Calculations on KBaZnAlTe$_{4}$ (I222) with r²SCAN+rVV10 yield a bulk modulus of 33 GPa. With hybrid DFT (HSE06), we obtain for ThCN (C2/m) a theoretical band gap of 2.39 eV. With r²SCAN+rVV10, we obtain for the (010) facet of Ti$_{3}$CBi (Cmcm) a surface energy of 1.31 J/m². With DFT (r2SCAN), we obtain for LiPtRhO4 (Imma) a shear modulus of 55 GPa and a Young's modulus of 144 GPa.